We ran PBEsol on neutral Vac_Nb in titanium niobium silicide TiNbSi₄ in #12 (36-atom host supercell, chemical potentials taken from the elemental phases) and found that its defect formation energy is 1.78 eV.

When neutral Vac_Ca (site 2 of 3) in Ca₆Ge₂O in #14 (36-atom host supercell, chemical potentials taken from the elemental phases) is calculated with r2SCAN, the defect formation energy is 1.55 eV.

We ran vdW-DF on neutral Vac_Ca (site 1 of 2) in Ca₃Pt₄Ga₄ intermetallic in #121 (33-atom host supercell, chemical potentials taken from the elemental phases) (remark: doubtful: it includes the strain energy of another functional's geometry) and found that its defect formation energy is 2.11 eV.

When neutral Zn_Se (next to 1 Cd and 3 Mg) in magnesium cadmium zinc selenide Mg₂CdZn₂Se₅ in #1 (30-atom host supercell, chemical potentials taken from the elemental phases) is calculated with HSE06 (remark: doubtful: it includes the strain energy of another functional's geometry), the defect formation energy is 5.63 eV.